Relaxed structures from a DFT study of a Si dangling bond (backed by one Ge, one O and one Si) near the interface of HfO2/SiO2 on Si0.75Ge0.25(001) strained to Si

They can include metastable forms and reference structures, such as a clean host or a free molecule. Learned potentials proposed many of the starting structures, and made any amorphous part.

A reaction's end (Ge22H6Hf33O130SSi100), relaxed in r2SCAN:
292
Lattice="10.8885 0 0 0 10.8885 0 1.0626 -0.3853 38.1647" pbc="T T T"
O 2.847 2.751 0.075
O 8.316 8.121 0.125
Si 4.05 3.851 0.223
Si 9.478 9.26 0.202
Si 1.596 1.737 0.323
Si 2 7.045 0.291
Si 4.073 9.375 0.274
Si 7.207 6.969 0.401
Si 7.504 1.79 0.484
Si 9.145 3.558 0.481
Ge 2.829 0.042 1.533
Si 0.247 8.125 1.496
Si 8.515 0.038 1.631
Si 5.679 2.761 1.605
Si 3.071 5.493 1.635
Ge 5.59 8.167 1.625
Ge 8.305 5.375 1.728
Ge 0.069 2.739 1.759
Si 4.297 1.359 2.929
Ge 1.56 4.193 2.989
Si 9.812 6.773 2.954
Si 1.524 9.506 2.964
Ge 7.023 9.598 2.963
Si 6.919 4.076 3.13
Si 4.339 6.791 3.104
Si 9.769 1.277 3.169
Ge 2.934 2.717 4.348
Ge 8.405 8.142 4.339
Si 5.615 0.024 4.364
Si 8.348 2.696 4.421
Si 0.205 5.487 4.424
Si 2.915 8.183 4.363
Si 5.653 5.456 4.507
Si 0.261 10.825 4.462
Si 6.978 1.347 5.744
Si 1.57 6.83 5.743
Si 1.592 1.348 5.794
Si 4.26 4.085 5.775
Si 9.74 4.077 5.77
Si 7.046 6.812 5.815
Si 4.29 9.531 5.759
Si 9.744 9.498 5.765
Ge 8.356 -0.019 7.126
Si 0.214 2.711 7.15
Ge 5.613 2.696 7.133
Si 2.97 0.022 7.156
Ge 2.907 5.459 7.152
Si 8.415 5.453 7.159
Ge 11.072 8.12 7.155
Si 5.661 8.176 7.156
Si 9.741 1.344 8.512
Si 1.547 4.082 8.541
Ge 7.005 4.095 8.523
Si 4.32 6.798 8.53
Ge 1.576 9.534 8.521
Si 4.295 1.351 8.578
Si 9.728 6.777 8.59
Si 7.011 9.515 8.556
Si 5.688 0.007 9.927
Si 11.041 -0.037 9.884
Ge 8.359 2.672 9.932
Si 2.952 2.772 9.897
Si 5.64 5.446 9.921
Si 11.097 5.423 9.941
Ge 2.966 8.149 9.944
Si 8.367 8.162 9.935
Si 1.56 1.345 11.103
Si 4.324 4.1 11.344
Si 9.701 4.081 11.271
Si 1.569 6.777 11.316
Si 6.988 6.803 11.27
Si 4.375 9.534 11.281
Si 9.707 9.518 11.346
Si 7.004 1.319 11.387
Ge 2.953 0.071 12.506
Ge 11.044 2.589 12.502
Ge 8.324 5.44 12.678
Si 2.991 5.514 12.693
Si 11.104 8.148 12.676
Ge 5.685 8.156 12.735
Si 8.34 -0.05 12.789
Si 5.671 2.715 12.753
Ge 1.582 3.983 13.802
Si 1.637 9.567 13.887
Si 4.297 1.308 14.055
Si 9.752 1.303 14.068
Si 9.737 6.81 14.054
Si 6.981 4.087 14.171
Si 4.224 6.918 14.189
Ge 7.047 9.485 14.33
Si 10.95 5.154 15.122
Si 2.65 2.458 15.226
Si 0.525 0.156 15.294
Si 8.724 2.97 15.339
Si 5.817 5.751 15.443
Si 3.272 8.798 15.37
Si 5.083 10.413 15.382
Si 8.26 7.786 15.612
O 1.566 1.34 15.726
O 9.867 4.088 15.798
O 7.058 6.722 15.883
S 1.671 5.999 16.236
O 3.085 3.211 16.594
O 8.19 2.221 16.691
O 11.156 10.263 16.725
H 5.332 -0.023 16.782
O 5.087 5.429 16.867
O 2.536 8.811 16.878
H 1.07 6.84 17.081
O 8.928 7.992 17.103
H 8.52 10.418 17.399
H 7.796 10.547 17.483
Si 1.267 9.423 17.709
O 6.475 3.596 18.021
Si 2.603 3.336 18.134
Si 7.844 2.748 18.182
O 10.098 5.886 18.174
O 1.056 3.854 18.301
Si 5.295 4.672 18.271
Si 9.8 7.469 18.368
O 11.231 8.246 18.359
O 9.212 3.478 18.694
O 2.738 1.871 18.788
O 3.816 4.217 18.787
Si 10.521 4.455 18.843
O 1.878 10.284 18.924
O 7.386 1.572 19.171
O 5.922 5.592 19.452
Si 2.062 0.779 19.746
O 9.014 7.724 19.788
O 0.582 1.356 20.109
O 6.658 10.101 20.15
Si 7.522 0.578 20.425
O 10.734 4.737 20.41
O 9.128 0.305 20.56
Si 6.368 5.208 20.965
O 2.924 0.563 21.088
Si 10.372 1.067 21.232
O 7.816 4.559 21.241
Si 9.194 7.999 21.384
Hf 5.987 8.825 21.478
O 5.271 4.171 21.6
O 6.365 6.682 21.669
O 10.364 8.966 21.728
O 7.092 1.208 21.84
O 3.239 5.767 21.828
Hf 9.7 4.478 22.003
O 9.998 2.435 22.092
O 4.136 8.245 22.052
O 9.317 6.596 22.249
O 7.851 8.584 22.204
O 2.845 3.147 22.346
O 1.537 7.707 22.313
Si 3.877 4.376 22.36
O 10.996 0.288 22.512
Si 3.001 7.195 22.534
O 5.378 10.292 22.75
Hf 3.143 1.042 22.99
O 11.28 4.827 23.315
Hf 0.674 9.243 23.286
Hf 7.568 6.647 23.491
O 2.562 9.958 23.472
Hf 6.568 0.856 23.721
O 4.902 1.977 23.766
O 1.566 1.819 23.901
O 3.825 4.616 24.017
O 6.457 5.02 23.979
Hf 10.413 1.545 24.138
O 8.845 4.873 24.114
O 8.39 1.99 24.191
O 3.333 7.216 24.21
O 5.869 7.625 24.203
Hf 1.832 3.836 24.339
Hf 4.424 9.197 24.29
O 11.446 7.834 24.82
Hf 10.416 6.039 24.898
O 10.618 10.601 24.902
O 8.713 7.458 24.951
Hf 5.028 5.932 25.147
O 6.206 10.149 25.064
O 3.704 0.351 25.219
Hf 7.488 3.617 25.178
O 10.985 3.086 25.427
O 1.367 5.488 25.633
O 6.569 1.673 25.731
Hf 4.535 2.207 25.904
O 2.705 3.014 26.061
O 5.576 4.02 26.089
Hf 2.143 7.322 26.169
O 3.704 8.778 26.193
O 6.688 6.27 26.487
O 3.747 6.029 26.669
O 8.586 9.769 26.691
O 9.774 5.995 26.772
Hf 6.799 -0.249 26.932
Hf 8.282 7.586 26.948
O 1.44 0.775 27.007
O 1.266 9.118 27.031
Hf 10.505 10.417 26.953
O 7.984 3.757 27.07
Hf 3.004 10.474 27.067
O 9.91 1.452 27.191
Hf 0.925 2.715 27.319
O 4.68 0.876 27.52
O 6.48 8.805 27.721
Hf 6.496 4.911 28.054
O 1.932 6.903 28.232
O 9.959 7.943 28.184
O 7.258 1.125 28.363
O 10.377 3.911 28.364
Hf 8.864 2.492 28.539
O 2.229 3.787 28.478
O 4.894 3.648 28.599
Hf 3.36 5.47 28.649
O 8.007 6.169 28.712
Hf 9.939 5.851 28.913
O 5.209 6.375 29.01
O 2.755 9.719 29.027
O 10.606 10.332 29.036
Hf 0.819 8.508 29.139
Hf 5.589 1.873 29.368
O 0.913 1.863 29.505
O 7.286 3.465 29.565
Hf 5.753 8.315 29.551
O 5.399 10.471 29.82
O 3.719 1.498 30.056
O 11.056 6.93 30.274
O 9.268 1.878 30.434
Hf 2.347 2.961 30.357
O 2.898 5.103 30.538
O 7.369 8.189 30.528
Hf 10.888 0.485 30.745
Hf 3.596 10.352 30.679
O 9.523 4.662 30.894
O 4.386 8.457 31.045
O 0.905 9.354 31.047
O 5.838 2.498 31.397
Hf 7.917 3.236 31.554
O 1.935 0.847 31.758
O 1.041 3.681 31.806
Si 10.562 4.495 32.111
Si 7.696 8.394 32.096
O 3.487 3.369 32.229
O 7.059 4.922 32.225
Hf 11.149 7.859 32.3
O 9.867 0.084 32.432
O 2.377 7.203 32.417
O 9.157 7.834 32.364
O 7.446 9.943 32.46
Hf 2.498 5.174 32.614
Si 4.818 2.591 32.671
O 7.79 1.695 32.785
O 11.219 5.803 32.78
O 6.483 7.583 32.913
O 3.2 9.827 32.856
O 4.25 1.106 33.039
Si 8.392 0.235 33.074
Si 2.737 0.465 33.145
O 4.708 5.932 33.093
Hf 4.038 7.94 33.118
O 9.74 3.573 33.206
Si 6.358 5.928 33.242
O 5.429 3.31 34.003
O 11.186 8.71 34.091
O 1.911 0.768 34.462
O 2.424 5.172 34.574
O 8.247 0.046 34.696
O 7.17 5.825 34.654
Si 9.963 3.418 34.869
O 3.4 7.586 34.974
O 11.492 2.871 35.204
O 8.773 2.489 35.409
O 9.624 4.898 35.41
O 9.245 7.454 35.393
O 3.473 2.531 35.477
Si 5.101 2.783 35.529
Si 10.745 8.12 35.52
Si 1.941 1.95 35.581
Si 8.475 6.044 35.609
Si 2.424 6.422 35.597
Si 7.79 1.221 35.707
O 6.178 1.548 35.66
O 11.805 6.953 35.877
O 5.439 3.776 36.78
O 10.808 9.193 36.769
O 1.848 1.257 37.042
O 2.833 5.842 37.064
O 7.863 5.963 37.111
O 8.114 0.751 37.209
H 5.789 9.561 37.231
H 10.706 3.61 37.329
O 4.022 7.89 37.963

A reaction's end (Ge22H6Hf33O130SSi100), relaxed in r2SCAN:
292
Lattice="10.8885 0 0 0 10.8885 0 1.0626 -0.3853 38.1647" pbc="T T T"
O 2.851 2.768 0.075
O 8.32 8.137 0.124
Si 4.055 3.867 0.219
Si 9.482 9.276 0.197
Si 1.601 1.752 0.325
Si 2.006 7.062 0.291
Si 4.079 9.391 0.271
Si 7.213 6.984 0.399
Si 7.51 1.807 0.484
Si 9.152 3.575 0.48
Ge 2.837 0.06 1.533
Si 0.252 8.145 1.493
Si 8.524 0.056 1.63
Si 5.686 2.781 1.603
Si 3.079 5.511 1.633
Ge 5.597 8.186 1.623
Ge 8.313 5.393 1.728
Ge 0.076 2.758 1.76
Si 4.304 1.379 2.928
Ge 1.568 4.214 2.988
Si 9.819 6.795 2.953
Si 1.53 9.526 2.961
Ge 7.03 9.617 2.961
Si 6.926 4.095 3.128
Si 4.346 6.81 3.102
Si 9.776 1.296 3.168
Ge 2.943 2.74 4.348
Ge 8.413 8.164 4.338
Si 5.624 0.045 4.362
Si 8.356 2.717 4.418
Si 0.214 5.511 4.422
Si 2.922 8.203 4.358
Si 0.269 -0.042 4.461
Si 5.662 5.477 4.506
Si 6.987 1.37 5.743
Si 1.58 6.854 5.743
Si 1.6 1.371 5.793
Si 4.27 4.108 5.776
Si 9.748 4.101 5.765
Si 7.053 6.835 5.814
Si 9.752 9.522 5.765
Si 4.296 9.551 5.753
Ge 8.366 0.006 7.126
Si 0.222 2.739 7.145
Ge 5.624 2.719 7.133
Si 2.979 0.044 7.15
Ge 2.919 5.485 7.152
Si 8.426 5.476 7.156
Ge 11.082 8.146 7.155
Si 5.666 8.2 7.152
Si 9.749 1.377 8.509
Si 1.556 4.109 8.537
Ge 7.019 4.12 8.522
Si 4.33 6.824 8.535
Si 7.015 9.539 8.549
Ge 1.585 9.563 8.522
Si 4.305 1.371 8.572
Si 9.739 6.8 8.587
Si 5.698 0.03 9.925
Si 11.051 0 9.879
Ge 8.37 2.701 9.939
Si 2.963 2.794 9.884
Si 11.108 5.449 9.941
Si 5.657 5.471 9.923
Ge 2.974 8.177 9.947
Si 8.371 8.186 9.923
Si 1.57 1.382 11.102
Si 4.342 4.11 11.329
Si 9.715 4.111 11.279
Si 1.572 6.81 11.318
Si 7.009 6.826 11.275
Si 4.385 9.563 11.285
Si 9.698 9.559 11.321
Si 7.01 1.346 11.388
Ge 2.97 0.115 12.503
Ge 11.06 2.623 12.513
Si 3.025 5.524 12.682
Ge 8.345 5.47 12.695
Ge 5.715 8.193 12.733
Si 11.075 8.201 12.666
Si 8.347 -0.024 12.782
Si 5.679 2.74 12.756
Ge 1.601 4.011 13.822
H 1.589 6.875 13.832
Si 1.647 9.614 13.867
Si 4.31 1.338 14.067
Si 9.769 1.314 14.062
Si 9.749 6.833 14.091
Si 7 4.104 14.173
Si 4.279 6.935 14.181
Ge 7.071 9.512 14.338
H 1.598 6.919 14.587
Si 2.647 2.469 15.24
Si 10.965 5.15 15.184
Si 0.534 0.163 15.301
Si 8.726 2.961 15.335
Si 3.297 8.839 15.36
Si 5.109 10.443 15.386
Si 5.846 5.757 15.46
Si 8.262 7.811 15.643
O 1.565 1.353 15.741
O 9.869 4.072 15.811
O 7.065 6.741 15.929
H 2.563 5.539 16.014
O 3.039 3.242 16.613
S 1.466 6.062 16.59
O 8.178 2.193 16.672
O 11.168 10.247 16.715
H 5.358 0 16.787
O 5.085 5.393 16.863
O 2.561 8.838 16.861
O 8.913 8.052 17.136
Si 1.272 9.395 17.701
O 6.424 3.519 18.028
Si 7.819 2.703 18.167
Si 2.566 3.315 18.163
O 10.049 5.879 18.164
O 1.004 3.781 18.346
Si 5.275 4.63 18.274
Si 9.804 7.476 18.373
O 11.227 8.249 18.375
O 9.163 3.471 18.689
O 2.742 1.846 18.791
O 3.784 4.212 18.795
Si 10.475 4.444 18.843
O 1.89 10.259 18.917
O 7.409 1.486 19.125
O 5.927 5.543 19.446
Si 2.062 0.747 19.743
O 9.017 7.709 19.801
O 0.578 1.319 20.104
O 6.663 10.056 20.149
Si 7.522 0.536 20.416
O 10.689 4.744 20.406
O 9.126 0.272 20.582
Si 6.358 5.176 20.968
O 2.921 0.54 21.088
Si 10.375 1.04 21.234
O 7.801 4.526 21.26
Si 9.186 7.976 21.395
Hf 5.979 8.792 21.477
O 5.254 4.144 21.599
O 6.352 6.652 21.665
O 7.071 1.192 21.815
O 3.227 5.747 21.833
O 10.345 8.951 21.757
Hf 9.687 4.454 22.013
O 10.002 2.413 22.088
O 4.125 8.223 22.056
O 7.837 8.553 22.213
O 2.828 3.128 22.346
O 9.308 6.572 22.259
O 1.525 7.688 22.321
Si 3.863 4.354 22.362
O 11.01 0.273 22.516
Si 2.989 7.175 22.538
O 5.377 10.266 22.745
Hf 3.13 1.023 22.99
O 11.271 4.807 23.319
Hf 0.669 9.226 23.297
Hf 7.559 6.625 23.494
O 2.56 9.938 23.476
Hf 6.561 0.839 23.704
O 4.893 1.955 23.757
O 1.561 1.803 23.913
O 3.818 4.592 24.02
O 6.447 4.998 23.982
Hf 10.409 1.528 24.139
O 8.836 4.853 24.121
O 8.383 1.972 24.179
O 3.324 7.195 24.214
O 5.86 7.604 24.203
Hf 1.822 3.819 24.345
Hf 4.42 9.178 24.289
O 11.438 7.818 24.83
Hf 10.408 6.024 24.9
O 10.611 10.586 24.906
O 8.704 7.439 24.952
Hf 5.019 5.913 25.149
O 6.199 10.136 25.059
O 3.696 0.336 25.22
Hf 7.48 3.597 25.179
O 10.975 3.068 25.431
O 1.358 5.472 25.638
O 6.561 1.658 25.72
Hf 4.526 2.191 25.896
O 2.698 2.999 26.068
O 5.568 4.003 26.095
Hf 2.136 7.307 26.174
O 3.698 8.764 26.193
O 6.679 6.259 26.489
O 3.74 6.013 26.673
O 8.579 9.756 26.689
O 9.766 5.983 26.774
Hf 6.794 -0.259 26.924
Hf 8.276 7.574 26.947
O 1.433 0.762 27.012
O 1.261 9.107 27.033
Hf 10.498 10.403 26.958
O 7.977 3.744 27.07
Hf 2.998 10.462 27.066
O 9.903 1.437 27.194
Hf 0.92 2.702 27.324
O 4.673 0.87 27.518
O 6.472 8.798 27.719
Hf 6.49 4.902 28.056
O 1.927 6.892 28.236
O 9.955 7.934 28.182
O 7.249 1.116 28.358
O 10.37 3.9 28.366
Hf 8.857 2.481 28.539
O 2.222 3.779 28.484
O 4.887 3.647 28.611
Hf 3.358 5.46 28.655
O 8.002 6.16 28.713
Hf 9.935 5.841 28.913
O 5.205 6.37 29.012
O 2.752 9.708 29.027
O 10.6 10.321 29.041
Hf 0.815 8.498 29.14
Hf 5.582 1.864 29.368
O 0.908 1.853 29.509
O 7.281 3.456 29.566
Hf 5.749 8.31 29.551
O 5.393 10.466 29.822
O 3.712 1.491 30.059
O 11.049 6.923 30.275
O 9.262 1.868 30.435
Hf 2.342 2.954 30.362
O 2.891 5.097 30.543
O 7.367 8.19 30.527
Hf 10.884 0.477 30.747
Hf 3.589 10.345 30.68
O 9.52 4.654 30.895
O 4.382 8.451 31.046
O 0.905 9.347 31.048
O 5.835 2.49 31.398
Hf 7.913 3.229 31.555
O 1.931 0.842 31.762
O 1.037 3.673 31.811
Si 10.559 4.489 32.112
Si 7.694 8.391 32.096
O 3.484 3.364 32.233
O 7.057 4.916 32.226
Hf 11.147 7.853 32.3
O 9.864 0.079 32.437
O 2.375 7.196 32.419
O 9.154 7.83 32.365
O 7.444 9.939 32.468
Hf 2.495 5.168 32.618
Si 4.816 2.585 32.673
O 7.788 1.691 32.789
O 11.216 5.797 32.782
O 6.481 7.577 32.911
O 3.197 9.822 32.858
O 4.248 1.101 33.044
Si 8.39 0.231 33.079
Si 2.735 0.46 33.149
O 4.707 5.927 33.097
Hf 4.037 7.935 33.117
O 9.736 3.57 33.209
Si 6.357 5.924 33.243
O 5.43 3.307 34.001
O 11.187 8.709 34.088
O 1.911 0.766 34.467
O 2.421 5.174 34.58
O 8.245 0.047 34.703
O 7.171 5.825 34.655
Si 9.962 3.419 34.871
O 3.399 7.589 34.974
O 11.491 2.871 35.205
O 8.772 2.491 35.412
O 9.624 4.9 35.411
O 9.246 7.457 35.392
O 3.474 2.534 35.478
Si 5.101 2.786 35.529
Si 10.746 8.125 35.518
Si 1.942 1.953 35.582
Si 8.477 6.047 35.609
Si 2.423 6.426 35.599
Si 7.789 1.223 35.711
O 6.177 1.551 35.666
O 11.805 6.958 35.882
O 5.441 3.785 36.775
O 10.81 9.204 36.763
O 1.851 1.265 37.046
O 2.837 5.854 37.067
O 7.867 5.972 37.112
O 8.116 0.759 37.214
H 5.794 9.578 37.229
H 10.714 3.629 37.328
O 4.028 7.907 37.962

A reaction's end (Ge22H6Hf33O130SSi100), relaxed in r2SCAN:
292
Lattice="10.8885 0 0 0 10.8885 0 1.0626 -0.3853 38.1647" pbc="T T T"
O 2.843 2.772 0.084
O 8.311 8.142 0.129
Si 4.051 3.868 0.221
Si 9.478 9.276 0.197
Si 1.595 1.753 0.329
Si 2.001 7.064 0.293
Si 4.072 9.396 0.277
Si 7.207 6.985 0.399
Si 7.505 1.807 0.486
Si 9.146 3.578 0.483
Ge 2.83 0.063 1.54
Si 0.246 8.145 1.497
Si 8.519 0.058 1.633
Si 5.68 2.781 1.606
Si 3.074 5.513 1.637
Ge 5.59 8.187 1.627
Ge 8.306 5.396 1.731
Ge 0.069 2.761 1.764
Si 4.297 1.383 2.935
Ge 1.56 4.219 2.993
Si 9.811 6.797 2.958
Si 1.522 9.529 2.967
Ge 7.022 9.621 2.965
Si 6.918 4.098 3.132
Si 4.338 6.814 3.107
Si 9.769 1.3 3.173
Ge 8.405 8.168 4.343
Si 5.616 0.049 4.369
Ge 2.934 2.745 4.353
Si 8.348 2.721 4.424
Si 0.205 5.516 4.43
Si 2.914 8.208 4.366
Si 0.261 -0.037 4.466
Si 5.653 5.481 4.51
Si 1.591 1.377 5.799
Si 6.978 1.376 5.75
Si 4.26 4.114 5.78
Si 9.737 4.105 5.775
Si 7.044 6.84 5.819
Si 1.568 6.862 5.752
Si 9.743 9.528 5.77
Si 4.287 9.557 5.764
Ge 8.358 0.011 7.133
Ge 5.614 2.727 7.14
Si 2.968 0.052 7.16
Si 0.212 2.742 7.154
Ge 2.908 5.491 7.157
Si 8.412 5.482 7.166
Si 5.659 8.204 7.161
Ge 11.071 8.157 7.166
Si 9.738 1.38 8.521
Si 1.545 4.115 8.544
Ge 7 4.13 8.535
Si 4.318 6.829 8.541
Ge 1.571 9.577 8.536
Si 4.295 1.381 8.581
Si 9.725 6.809 8.594
Si 7.009 9.544 8.559
Si 5.691 0.038 9.929
Si 11.038 0.011 9.905
Ge 8.359 2.71 9.944
Si 2.952 2.804 9.895
Si 5.634 5.479 9.941
Si 11.096 5.458 9.945
Si 8.36 8.191 9.94
Ge 2.963 8.185 9.95
Si 1.556 1.406 11.124
Si 9.701 4.125 11.28
Si 1.563 6.817 11.322
Si 6.986 6.836 11.29
Si 4.373 9.572 11.285
Si 9.695 9.552 11.346
Si 7.001 1.353 11.392
Si 4.312 4.123 11.354
Ge 2.957 0.117 12.504
Ge 11.061 2.672 12.534
Si 2.978 5.544 12.698
Ge 8.332 5.479 12.699
Ge 5.681 8.2 12.748
Si 11.093 8.188 12.676
Si 8.334 -0.017 12.792
Si 5.663 2.741 12.762
Ge 1.564 4.083 13.879
Si 1.639 9.607 13.87
Si 9.77 1.331 14.047
Si 4.286 1.341 14.073
Si 9.743 6.858 14.078
Si 6.984 4.104 14.173
Si 4.235 6.918 14.186
Ge 7.033 9.532 14.35
Si 2.64 2.514 15.226
Si 10.922 5.221 15.229
Si 0.539 0.195 15.288
Si 8.723 2.966 15.322
Si 3.248 8.777 15.345
Si 5.048 10.425 15.398
Si 5.839 5.767 15.452
Si 8.253 7.842 15.627
O 1.568 1.387 15.738
O 9.822 4.108 15.794
O 7.064 6.757 15.891
H 0.807 5.827 16.334
O 3.066 3.311 16.576
O 8.226 2.165 16.661
O 11.168 10.277 16.703
H 5.282 -0.026 16.807
O 2.444 8.66 16.814
O 5.112 5.425 16.876
O 8.9 8.088 17.122
Si 1.251 9.391 17.667
O 6.475 3.52 17.947
Si 7.878 2.723 18.142
Si 2.595 3.386 18.121
O 1.076 3.989 18.24
O 10.062 5.935 18.159
Si 5.332 4.617 18.251
Si 9.783 7.516 18.367
O 11.208 8.289 18.394
O 9.224 3.508 18.63
O 2.691 1.909 18.746
O 3.836 4.223 18.785
Si 10.509 4.51 18.813
O 1.988 10.278 18.816
S 4.858 8.181 18.982
H 4.017 9.239 18.99
O 7.469 1.558 19.153
H 3.879 7.315 19.305
O 5.992 5.496 19.439
Si 2.072 0.768 19.691
O 8.994 7.745 19.788
O 0.571 1.278 20.049
O 6.685 10.151 20.171
Si 7.547 0.605 20.446
O 10.722 4.739 20.386
O 9.137 0.289 20.619
O 2.937 0.548 21.027
Si 6.382 5.149 20.98
Si 10.408 1.044 21.233
O 7.827 4.504 21.264
Si 9.163 7.989 21.39
Hf 5.94 8.788 21.388
O 5.265 4.121 21.587
O 6.339 6.627 21.666
O 7.087 1.28 21.829
O 3.265 5.756 21.826
O 10.33 8.95 21.772
Hf 9.718 4.466 22.006
O 10.057 2.424 22.081
O 9.299 6.574 22.233
O 4.149 8.226 22.19
O 7.799 8.546 22.174
O 2.829 3.127 22.315
O 1.546 7.687 22.309
Si 3.875 4.342 22.352
O 11.063 0.276 22.499
Si 2.996 7.157 22.583
O 5.34 10.305 22.706
Hf 3.148 1.004 22.957
O 11.296 4.821 23.312
Hf 0.676 9.22 23.297
Hf 7.552 6.626 23.486
O 2.557 9.947 23.467
Hf 6.551 0.838 23.684
O 4.883 1.961 23.747
O 1.596 1.798 23.912
O 3.828 4.575 24.009
O 6.462 4.985 23.982
Hf 10.433 1.523 24.132
O 8.855 4.845 24.105
O 8.411 1.96 24.181
O 3.312 7.152 24.247
O 5.868 7.576 24.244
Hf 1.836 3.811 24.343
Hf 4.447 9.165 24.264
O 11.449 7.805 24.825
Hf 10.415 6.015 24.903
O 8.711 7.428 24.946
O 10.624 10.576 24.893
O 6.226 10.117 25.024
O 3.719 0.324 25.214
Hf 7.5 3.583 25.171
Hf 5.03 5.89 25.161
O 10.989 3.059 25.422
O 1.36 5.457 25.649
O 6.566 1.645 25.698
Hf 4.529 2.181 25.884
O 2.707 2.999 26.071
O 5.582 3.986 26.095
Hf 2.147 7.294 26.177
O 3.701 8.755 26.177
O 6.691 6.242 26.499
O 3.75 5.996 26.684
O 8.593 9.743 26.681
O 9.765 5.97 26.774
Hf 6.809 -0.268 26.897
Hf 8.283 7.561 26.943
Hf 10.512 10.395 26.95
O 1.445 0.753 27.002
O 1.268 9.095 27.03
O 7.986 3.728 27.067
Hf 3.012 10.449 27.053
O 9.916 1.428 27.187
Hf 0.932 2.694 27.321
O 4.681 0.863 27.512
O 6.476 8.798 27.71
Hf 6.501 4.887 28.061
O 1.94 6.884 28.244
O 9.963 7.919 28.181
O 7.256 1.102 28.341
O 10.377 3.887 28.363
Hf 8.866 2.465 28.532
O 2.228 3.771 28.488
O 4.894 3.64 28.618
Hf 3.371 5.45 28.662
O 8.012 6.145 28.721
Hf 9.942 5.829 28.913
O 5.217 6.364 29.017
O 2.763 9.699 29.02
O 10.607 10.311 29.033
Hf 0.823 8.487 29.136
Hf 5.588 1.846 29.361
O 0.915 1.842 29.507
Hf 5.755 8.308 29.544
O 7.29 3.436 29.562
O 5.399 10.464 29.826
O 3.718 1.482 30.056
O 11.055 6.914 30.276
O 9.267 1.853 30.431
Hf 2.348 2.944 30.363
O 2.896 5.086 30.549
O 7.374 8.192 30.521
Hf 10.889 0.466 30.742
Hf 3.591 10.338 30.675
O 9.527 4.64 30.896
O 4.389 8.445 31.044
O 0.914 9.338 31.044
O 5.841 2.477 31.397
Hf 7.918 3.216 31.55
O 1.937 0.834 31.762
O 1.043 3.662 31.815
Si 10.565 4.479 32.114
Si 7.7 8.383 32.091
O 3.49 3.353 32.235
O 7.062 4.903 32.226
Hf 11.153 7.844 32.295
O 9.872 0.068 32.436
O 2.38 7.186 32.418
O 9.16 7.82 32.36
O 7.451 9.929 32.473
Hf 2.501 5.158 32.62
Si 4.823 2.574 32.672
O 7.797 1.682 32.79
O 11.222 5.789 32.782
O 6.487 7.566 32.903
O 3.2 9.813 32.858
O 4.254 1.092 33.048
Si 8.399 0.222 33.08
Si 2.74 0.452 33.148
O 4.713 5.918 33.097
Hf 4.043 7.927 33.111
O 9.742 3.563 33.214
Si 6.363 5.914 33.239
O 5.434 3.298 34.002
O 11.19 8.701 34.086
O 1.916 0.76 34.467
O 2.426 5.168 34.584
O 8.254 0.041 34.706
O 7.176 5.819 34.653
Si 9.966 3.414 34.873
O 3.406 7.584 34.972
O 11.494 2.866 35.21
O 8.775 2.487 35.417
O 9.627 4.894 35.416
O 9.251 7.451 35.395
O 3.477 2.526 35.483
Si 5.105 2.779 35.529
Si 10.75 8.12 35.517
Si 1.945 1.946 35.582
Si 8.479 6.042 35.608
Si 2.429 6.424 35.598
Si 7.794 1.218 35.712
O 6.181 1.545 35.669
O 11.811 6.957 35.885
O 5.441 3.778 36.778
O 10.809 9.199 36.764
O 1.85 1.26 37.049
O 2.841 5.854 37.07
O 7.866 5.971 37.112
O 8.117 0.755 37.218
H 5.787 9.585 37.236
H 10.711 3.631 37.333
O 4.019 7.914 37.968
